Simulation summary

ordered Mg0.5Cd0.5Se (R3m); PBEsol; energy difference ΔE with respect to the P-4m2 phase 0.44 meV per atom
ordered Mg0.5Cd0.5S (P3m1); LAK; energy difference ΔE with respect to the P-4m2 phase 4.25 meV per atom
BeZnTe2 (Pmc21); PBE0 (remark: doubtful: it includes the strain energy of another functional's geometry); energy difference ΔE with respect to the P-4m2 phase -1.55 meV per atom
ordered Hf0.5Zr0.5O2 (Cmmm); PBEsol; energy difference ΔE with respect to the P-4m2 phase 30.16 meV per atom
BeHgS2 (I-42d); TPSS (remark: doubtful: it includes the strain energy of another functional's geometry); energy difference ΔE with respect to the P-4m2 phase -51.35 meV per atom